Computed values

With PBEsol, we obtain for TiMnO3 [R3c] (-2.4% biaxial strain in the (0001) plane, other dimensions held) a magnetic moment per atom of 0.0 μB per atom.
Calculations on the samarium cobalt silicide SmCoSi [P4/nmm, No. 129] (pressure: 6 GPa) with PBEsol yield a relative change in volume ΔV/V0 of -7.122 %.
With rMS-RPBEl, we obtain for the Pt-Au compound Pt2Au3 [R-3m, No. 166] a mean density of states in a window of roughly ±0.2 eV centred on EF of 0.450 states/eV per atom.
Calculations on Co2Al3 [P-3m1] with r²SCAN yield an average volume per atom of 13 Å3/atom.